Calculated properties

crystal  space group  system  method  remark  energy of substitution [eV]
LuHCl  -  O substituting for H in a sheet, 1 in 8  DFT (r2SCAN)  doubtful  -5.10
TaTi2Sn2Se10  P3m1  phosphorus-on-selenium substitution (P(Se)) (site 9 of 10), 1/30 substitution  SevenNet-0 (machine-learned potential)  doubtful: it includes the strain energy of another functional's geometry  0.74
Mg3CuAl3Ge2  P31m  Ni substituting for Ge, 1 in 6  DFT-PBEsol  -  -0.31
tetragonal YSi2  -  cerium-on-yttrium substitution (Ce(Y)), 1/10 substitution  r2SCAN-L  doubtful: it includes the strain energy of another functional's geometry  -0.46
ScFe4P2  P42/mnm  ruthenium-on-iron substitution (Ru(Fe)), 1/16 substitution  DFT (r2SCAN)  -  -0.08
Zr6IrSn2  P-62m  lead-on-tin substitution (Pb(Sn)), 1/6 substitution  DFT-PBEsol  -  0.79
PtMn  P4/mmm  Cr substituting for Pt, 1 in 16  AM05  doubtful: it includes the strain energy of another functional's geometry  1.54
TiSn2S2Se4  Cm  phosphorus-on-selenium substitution (P(Se)) (site 1 of 4), 1/12 substitution  PET-OMat-S+D3(BJ) (machine-learned potential)  -  1.56
Ag2Al  P4/nmm  indium-on-silver substitution (In(Ag)) (next to 12 Ag), 1/16 substitution  MACE-MPA-0 (machine-learned potential)  -  -0.25
TaMoN  P4/nmm  V substituting for Ta, 1 in 8  DFT (LDA)  doubtful: it includes the strain energy of another functional's geometry  0.50
Sr2Zn2As3  C2/m  Hg substituting for Zn (site 1 of 2), 1 in 12  PET-MAD-S 1.6+D3(BJ) (machine-learned potential)  -  0.84
Sc4Ir3Ni  I4/mmm  ruthenium-on-iridium substitution (Ru(Ir)) (site 1 of 2), 1/12 substitution  PET-OMat-S (machine-learned potential)  -  0.88